We ran ωB97X-D3(BJ) on the transition state of the gas-phase ligand exchange SiH(CH3)2(N(CH3)2) + SiH4 → SiH2(CH3)(N(CH3)2) + SiH3CH3 (singlet-state reaction) and found that its Si-C distance (breaking bond) is 2.16 Å, its Si-C Mayer bond order (breaking bond) is 0.56, its Si-H distance (breaking bond) is 1.65 Å, its Si-H Mayer bond order (breaking bond) is 0.45, its Si-H distance (forming bond) is 1.68 Å and its Si-H Mayer bond order (forming bond) is 0.38. We ran B3LYP-D4/C-PCM on the intermediate in the aqueous cleavage of the Si-C bond of Si(OH)3-CH3 (a cluster model of a low-k organosilicate) by HF (1 further explicit water, etchant at 1 mol/L, associative path; at this point: adduct) and found that its Si-C distance (bond to the leaving group) is 1.896 Å, its Si-F distance (new bond) is 1.807 Å and its angle between the new bond and the bond to the leaving group is 91 degrees. We ran ωB97X-D3(BJ) on the transition state of the gas-phase reaction HfCpCl3 + Si(OCH3)(OSiH3)3 → Hf(CH3O)Cl3 + Si(OSiH3)3(cyclo[CHCHCHCHCH]) (singlet path; second reactant: a molecular model of a methoxy group; surface modeled: silica) (remark: another of the model's groups binds in the highest saddle, which may lie too low) and found that its Si-C distance (forming bond) is 2.70 Å and its Si-C Mayer bond order (forming bond) is 0.21. When transition state 2 in the HF-induced rupture of the Si-C bond in Si(OH)3-CH3 (cluster representing a low-k organosilicate) in water (6 further explicit waters, etchant at 1 mol/L, associative path; at this point: Si-C breaks and 3 H transfers) is calculated with B3LYP-D4/C-PCM, the Si-C distance (bond to the leaving group) is 2.221 Å and the magnitude of the imaginary frequency is 1370 cm-1.